Calculated properties

HSE06 predicts that tetragonal Lu<sub>2</sub>Pt<sub>5</sub>Si<sub>2</sub> in P4/mmm has an elastic constant C33 of 291.1 GPa, an elastic constant C44 of 96.40 GPa, a Poisson's ratio (Hill average) of 0.331, a longitudinal speed of sound in a polycrystal of 4.171 km/s, a transverse speed of sound in a polycrystal of 2.096 km/s and an elastic Debye temperature of 273.9 K.
r²SCAN gives Be2Cd3SSe4 in I-4m2 an elastic constant C33 of 100.0 GPa, an elastic constant C44 of 25.33 GPa, a Poisson's ratio (Hill average) of 0.337, a longitudinal speed of sound in a polycrystal of 4.326 km/s, a transverse speed of sound in a polycrystal of 2.148 km/s and an elastic Debye temperature of 252.2 K.
PBEsol gives tetragonal MgY<sub>3</sub>Ga<sub>2</sub> in P4/mmm an elastic constant C33 of 76.16 GPa, an elastic constant C44 of 55.57 GPa, a Poisson's ratio (Hill average) of 0.266, a longitudinal speed of sound in a polycrystal of 4.540 km/s, a transverse speed of sound in a polycrystal of 2.564 km/s and an elastic Debye temperature of 297.2 K.
r²SCAN gives tetragonal LaRuPtSi<sub>2</sub> in P4/nmm an elastic constant C33 of 204.1 GPa, an elastic constant C44 of 65.23 GPa, a Poisson's ratio (Hill average) of 0.305, a longitudinal speed of sound in a polycrystal of 5.139 km/s, a transverse speed of sound in a polycrystal of 2.723 km/s and an elastic Debye temperature of 346.4 K.
r²SCAN gives tetragonal Ag<sub>4</sub>Cu<sub>3</sub>Al in I4/mmm an elastic constant C33 of 133.3 GPa, an elastic constant C44 of 64.78 GPa, a Poisson's ratio (Hill average) of 0.377, a longitudinal speed of sound in a polycrystal of 4.298 km/s, a transverse speed of sound in a polycrystal of 1.913 km/s and an elastic Debye temperature of 261.9 K.
PBEsol gives tetragonal Pd<sub>4</sub>Ag<sub>3</sub>Al in I4/mmm an elastic constant C33 of 182.2 GPa, an elastic constant C44 of 86.58 GPa, a Poisson's ratio (Hill average) of 0.367, a longitudinal speed of sound in a polycrystal of 4.575 km/s, a transverse speed of sound in a polycrystal of 2.096 km/s and an elastic Debye temperature of 284.2 K.
PBEsol gives tetragonal Mg<sub>2</sub>Sc<sub>2</sub>Li in I4/mmm (with the lattice vectors of Mg<sub>2</sub>Sc<sub>2</sub>Cu) an elastic constant C33 of 63.86 GPa, an elastic constant C44 of 53.14 GPa, a Poisson's ratio (Hill average) of 0.284, a longitudinal speed of sound in a polycrystal of 6.209 km/s, a transverse speed of sound in a polycrystal of 3.412 km/s and an elastic Debye temperature of 415.0 K.
PBEsol gives HfZr5N6 in P-62m an elastic constant C33 of 471.4 GPa, an elastic constant C44 of 101.1 GPa, a Poisson's ratio (Hill average) of 0.347, a longitudinal speed of sound in a polycrystal of 6.488 km/s, a transverse speed of sound in a polycrystal of 3.138 km/s and an elastic Debye temperature of 448.2 K.
PBEsol gives InGaBi2 in P-4m2 an elastic constant C33 of 53.15 GPa, an elastic constant C44 of 21.13 GPa, a Poisson's ratio (Hill average) of 0.318, a longitudinal speed of sound in a polycrystal of 2.887 km/s, a transverse speed of sound in a polycrystal of 1.491 km/s and an elastic Debye temperature of 152.3 K.
PBEsol gives trigonal Fr<sub>3</sub>HI<sub>2</sub> in P-3m1 an elastic constant C33 of 13.82 GPa, an elastic constant C44 of 8.21 GPa, a Poisson's ratio (Hill average) of 0.291, a longitudinal speed of sound in a polycrystal of 1.653 km/s, a transverse speed of sound in a polycrystal of 0.897 km/s and an elastic Debye temperature of 81.11 K.
PBEsol gives tetragonal Sc<sub>3</sub>Ir<sub>2</sub>Zn in P4/mmm (with the lattice vectors of Sc<sub>3</sub>Co<sub>2</sub>Zn) an elastic constant C33 of 233.6 GPa, an elastic constant C44 of 105.0 GPa, a Poisson's ratio (Hill average) of 0.299, a longitudinal speed of sound in a polycrystal of 5.325 km/s, a transverse speed of sound in a polycrystal of 2.853 km/s and an elastic Debye temperature of 379.0 K.
r²SCAN predicts that tetragonal Sc<sub>4</sub>ZrZn<sub>5</sub> in P4/mmm has an elastic constant C33 of 123.1 GPa, an elastic constant C44 of 77.05 GPa, a Poisson's ratio (Hill average) of 0.260, a longitudinal speed of sound in a polycrystal of 5.353 km/s, a transverse speed of sound in a polycrystal of 3.048 km/s and an elastic Debye temperature of 381.8 K.
LDA gives tetragonal silicon(IV) sulfide (SiS<sub>2</sub>) in P4<sub>2</sub>/nmc (with the lattice vectors of GeS<sub>2</sub>) an elastic constant C33 of 30.89 GPa and a Poisson's ratio (Hill average) of 0.215.
HISS predicts that tetragonal Cd<sub>2</sub>SeO in P-4m2 has an elastic constant C33 of 71.25 GPa, an elastic constant C44 of 20.49 GPa, a Poisson's ratio (Hill average) of 0.385, a longitudinal speed of sound in a polycrystal of 4.007 km/s, a transverse speed of sound in a polycrystal of 1.731 km/s and an elastic Debye temperature of 210.9 K.
LDA gives hexagonal BaZnSi in P6<sub>3</sub>/mmc an elastic constant C33 of 85.10 GPa, an elastic constant C44 of 35.83 GPa, a Poisson's ratio (Hill average) of 0.225, a longitudinal speed of sound in a polycrystal of 4.501 km/s, a transverse speed of sound in a polycrystal of 2.682 km/s and an elastic Debye temperature of 301.5 K.
HSE06 gives hexagonal La<sub>2</sub>PdNiBi<sub>2</sub> in P-6m2 an elastic constant C33 of 96.75 GPa, an elastic constant C44 of 35.93 GPa, a Poisson's ratio (Hill average) of 0.330, a longitudinal speed of sound in a polycrystal of 3.547 km/s, a transverse speed of sound in a polycrystal of 1.786 km/s and an elastic Debye temperature of 202.1 K.
LDA predicts that tetragonal RbBe<sub>4</sub>As<sub>3</sub> in P4/mmm has an elastic constant C33 of 80.04 GPa, an elastic constant C44 of 32.86 GPa, a Poisson's ratio (Hill average) of 0.219, a longitudinal speed of sound in a polycrystal of 4.923 km/s, a transverse speed of sound in a polycrystal of 2.953 km/s and an elastic Debye temperature of 378.3 K.
PBEsol gives tetragonal Pt<sub>2</sub>Ag<sub>3</sub> in I4/mmm (with the lattice vectors of Pt<sub>2</sub>Pd<sub>3</sub>) an elastic constant C33 of 308.1 GPa, an elastic constant C44 of 109.8 GPa, a Poisson's ratio (Hill average) of 0.376, a longitudinal speed of sound in a polycrystal of 4.700 km/s, a transverse speed of sound in a polycrystal of 2.092 km/s and an elastic Debye temperature of 286.9 K.
r²SCAN gives rhombohedral SrNiCl<sub>6</sub> in R-3 an elastic constant C33 of 50.60 GPa, an elastic constant C44 of 12.90 GPa, a Poisson's ratio (Hill average) of 0.365, a longitudinal speed of sound in a polycrystal of 3.616 km/s, a transverse speed of sound in a polycrystal of 1.666 km/s and an elastic Debye temperature of 192.6 K.
r²SCAN predicts that MnAl2 in P4/mmm (on the lattice of MnGa2) (remark: doubtful) has an elastic constant C33 of 329.8 GPa.
HSE06 predicts that VW7 in P4/mmm has an elastic constant C33 of 568.2 GPa, an elastic constant C44 of 132.5 GPa, a Poisson's ratio (Hill average) of 0.293, a longitudinal speed of sound in a polycrystal of 5.375 km/s, a transverse speed of sound in a polycrystal of 2.910 km/s and an elastic Debye temperature of 387.9 K.
PBEsol predicts that tetragonal TaPd<sub>6</sub>Zn in P4/mmm has an elastic constant C33 of 257.4 GPa, an elastic constant C44 of 111.7 GPa, a Poisson's ratio (Hill average) of 0.326, a longitudinal speed of sound in a polycrystal of 4.960 km/s, a transverse speed of sound in a polycrystal of 2.521 km/s and an elastic Debye temperature of 344.1 K.
r2SCAN+D3(BJ) gives rhombohedral In<sub>2</sub>S<sub>2</sub>Se in R-3m (with the lattice vectors of Sb<sub>2</sub>S<sub>2</sub>Se) an elastic constant C33 of 10.28 GPa, an elastic constant C44 of 6.01 GPa and a Poisson's ratio (Hill average) of 0.211.
PBEsol predicts that tetragonal Ba<sub>5</sub>AuZn<sub>4</sub> in P4/mmm has an elastic constant C33 of 40.98 GPa, an elastic constant C44 of 18.80 GPa, a Poisson's ratio (Hill average) of 0.264, a longitudinal speed of sound in a polycrystal of 2.788 km/s, a transverse speed of sound in a polycrystal of 1.579 km/s and an elastic Debye temperature of 165.8 K.